Simulation summary

HSE06 gives CuLi₂RbS₂ (I4/mmm, no. 139) a lowest ω_opt(Γ) (< 0 if imaginary) of -25.56 1/cm.
PBEsol predicts that Ba₄SbICl₄ (Cm, no. 8) ([010] axis strained uniaxially by +1.5%) has a lowest ω_opt(Γ) (< 0 if imaginary) of 38.01 1/cm, a mean clamped-ion dielectric constant of 4.339 and a static refractive index n(0) averaged over directions of 2.083.